Computed values

- Ag3Ga8Tb3 (Immm, orthorhombic): DFT (r2SCAN) nearest-neighbour Ga–Ga distance 2.49 Å, nearest-neighbour bond length d(Ag–Ga) 2.63 Å, nearest-neighbour bond length d(Tb–Ga) 3.07 Å
- Al20Ti2Yb (Fd-3m, cubic): DFT (r2SCAN) nearest-neighbour bond length d(Ti–Al) 2.58 Å, nearest-neighbour Al–Al distance 2.69 Å, nearest-neighbour bond length d(Yb–Al) 3.15 Å
- Cl8In2PaTl (P2/m, monoclinic): r2SCAN+rVV10 nearest-neighbour bond length d(Pa–Cl) 2.53 Å, nearest-neighbour bond length d(In–Cl) 2.80 Å, nearest-neighbour bond length d(Tl–Cl) 3.18 Å
- Cl12Cu5Pt (C2/m, monoclinic): r2SCAN+U+rVV10 nearest-neighbour bond length d(Cu–Cl) 2.30 Å, nearest-neighbour bond length d(Pt–Cl) 2.33 Å
- Rb3K2NpO6 (C2/m): DFT (r2SCAN) nearest-neighbour bond length d(Np–O) 2.03 Å, nearest-neighbour bond length d(K–O) 2.74 Å, nearest-neighbour bond length d(Rb–O) 2.77 Å
- BrCl3Sc2 (C2/m, monoclinic): r2SCAN+rVV10 nearest-neighbour bond length d(Sc–Cl) 2.56 Å, nearest-neighbour bond length d(Sc–Br) 2.72 Å
- Au2GeSr (Cmcm, orthorhombic): DFT (r2SCAN) nearest-neighbour bond length d(Au–Ge) 2.61 Å, nearest-neighbour bond length d(Sr–Ge) 3.12 Å
- In2Pd8Sb (C2/m, monoclinic): DFT (r2SCAN) nearest-neighbour bond length d(Pd–Sb) 2.64 Å, nearest-neighbour bond length d(Pd–In) 2.68 Å
- AgLaY4 (P4/mmm, tetragonal): DFT (r2SCAN) nearest-neighbour bond length d(Y–Ag) 3.17 Å, nearest-neighbour Y–Y distance 3.58 Å, nearest-neighbour bond length d(La–Y) 3.63 Å
- Ba3Bi4Sc2 (C2/m, monoclinic): r2SCAN+rVV10 nearest-neighbour bond length d(Sc–Bi) 2.83 Å, nearest-neighbour bond length d(Ba–Bi) 3.47 Å
- Cl2Cs3F6W (C2/m, monoclinic): r2SCAN+U nearest-neighbour bond length d(W–F) 1.90 Å, nearest-neighbour bond length d(Cs–F) 3.16 Å, nearest-neighbour bond length d(Cs–Cl) 3.29 Å
- BrClH2Mn2O2 (P3m1, trigonal): r2SCAN+U+rVV10 nearest-neighbour bond length d(O–H) 0.97 Å, nearest-neighbour bond length d(Mn–O) 2.17 Å, nearest-neighbour bond length d(H–Cl) 2.61 Å, nearest-neighbour bond length d(H–Br) 2.70 Å
- CaLaNi10 (Pmmm, orthorhombic): DFT (r2SCAN) nearest-neighbour Ni–Ni distance 2.40 Å, nearest-neighbour bond length d(Ca–Ni) 2.81 Å, nearest-neighbour bond length d(La–Ni) 2.85 Å
- AsBa2CuP (Cmc21, orthorhombic): r2SCAN+rVV10 nearest-neighbour bond length d(Cu–P) 2.29 Å, nearest-neighbour bond length d(Cu–As) 2.39 Å, nearest-neighbour bond length d(Ba–P) 3.17 Å
- GaInZn (P4/nmm, tetragonal): DFT (r2SCAN) nearest-neighbour bond length d(Zn–Ga) 2.68 Å, nearest-neighbour bond length d(Zn–In) 2.80 Å
- B2CsF8Rb (R-3m, rhombohedral): DFT (r2SCAN) nearest-neighbour bond length d(B–F) 1.40 Å, nearest-neighbour bond length d(Rb–F) 2.86 Å, nearest-neighbour bond length d(Cs–F) 3.22 Å
- U2H2Br3Cl (P3m1): r2SCAN+rVV10 nearest-neighbour bond length d(U–H) 2.28 Å, nearest-neighbour bond length d(U–Cl) 2.89 Å, nearest-neighbour bond length d(H–Br) 3.01 Å, nearest-neighbour bond length d(U–Br) 3.01 Å
- HfIrMgPt (I-4m2, tetragonal): DFT (r2SCAN) nearest-neighbour bond length d(Hf–Ir) 2.79 Å, nearest-neighbour bond length d(Mg–Ir) 2.79 Å, nearest-neighbour bond length d(Mg–Pt) 2.79 Å
- N3TiZr2 (Immm, orthorhombic): DFT (r2SCAN) nearest-neighbour bond length d(Ti–N) 2.20 Å, nearest-neighbour bond length d(Zr–N) 2.23 Å
- AsCoLiO4 (Pnma, orthorhombic): r2SCAN+U nearest-neighbour bond length d(As–O) 1.67 Å, nearest-neighbour bond length d(Co–O) 2.06 Å, nearest-neighbour bond length d(Li–O) 2.11 Å
- BaPt4P6 (C2/c): DFT (r2SCAN) nearest-neighbour P–P distance 2.21 Å, nearest-neighbour bond length d(Pt–P) 2.37 Å, nearest-neighbour bond length d(Ba–Pt) 2.84 Å
- Cm2H4Se (R-3m, rhombohedral): DFT (r2SCAN) Cm–H nearest-neighbor distance 2.24 Å, Cm–Se nearest-neighbor distance 3.00 Å
- Br4CsNbS (C2, monoclinic): r2SCAN+rVV10 nearest-neighbour bond length d(Nb–S) 2.15 Å, nearest-neighbour bond length d(Nb–Br) 2.52 Å, nearest-neighbour bond length d(Cs–Br) 3.71 Å
- K4MoNp3O12 (C2/m, monoclinic): r2SCAN+U nearest-neighbour bond length d(Np–O) 2.02 Å, nearest-neighbour bond length d(Mo–O) 2.16 Å, nearest-neighbour bond length d(K–O) 2.93 Å
- Co3Pt4Rh (Pmma, orthorhombic): DFT (r2SCAN) nearest-neighbour Pt–Pt distance 2.64 Å, nearest-neighbour bond length d(Co–Pt) 2.65 Å, nearest-neighbour bond length d(Co–Rh) 2.66 Å, nearest-neighbour Co–Co distance 2.67 Å
- B2Fe3U (P6/mmm, hexagonal): DFT (r2SCAN) nearest-neighbour bond length d(Fe–B) 2.08 Å, nearest-neighbour bond length d(U–B) 2.90 Å
- CaZn2GaGe (Imm2): DFT (r2SCAN) nearest-neighbour bond length d(Zn–Ge) 2.45 Å, nearest-neighbour Zn–Zn distance 2.52 Å, nearest-neighbour bond length d(Zn–Ga) 2.53 Å, nearest-neighbour bond length d(Ca–Ge) 3.16 Å
- Ca3Ge2PdSn3 (P-62m, hexagonal): DFT (r2SCAN) nearest-neighbour bond length d(Pd–Sn) 2.86 Å, nearest-neighbour bond length d(Sn–Ge) 2.88 Å, nearest-neighbour bond length d(Ca–Pd) 3.06 Å
- C20H22N2O10 (P-1, triclinic): r2SCAN+rVV10 nearest-neighbour bond length d(H–O) 0.98 Å, nearest-neighbour bond length d(H–N) 1.06 Å, nearest-neighbour bond length d(C–H) 1.08 Å, nearest-neighbour bond length d(C–O) 1.22 Å, nearest-neighbour C–C distance 1.35 Å
- BaGe2O7Ti (C2, monoclinic): DFT (r2SCAN) nearest-neighbour bond length d(Ge–O) 1.72 Å, nearest-neighbour bond length d(Ti–O) 1.89 Å, nearest-neighbour bond length d(Ba–O) 2.52 Å
- FrI4K3 (P2/c, monoclinic): r2SCAN+rVV10 nearest-neighbour bond length d(K–I) 3.43 Å, nearest-neighbour bond length d(Fr–I) 3.78 Å
- BiIrMg3 (Pmma, orthorhombic): DFT (r2SCAN) nearest-neighbour bond length d(Mg–Ir) 2.67 Å, nearest-neighbour Bi–Bi distance 3.10 Å